DFT results

polar orthorhombic (Pca21) ZrO2 with Ce on 12.5% of the cation sites, (111) film at 0% biaxial strain, one quasi-random Zr28Ce4O64 cell by r2SCAN (remark: not checked against measurements) => average clamped static dielectric constant 28.9, static dielectric constant normal to the film at fixed strain 28.8, one third of the trace of the optical dielectric tensor 5.29, low-frequency dielectric constant along [100], the long axis, at constant strain 23.9, εb at fixed strain (static) 30.3, static dielectric tensor component ε33 at fixed strain, with 3 along the polar axis c 32.5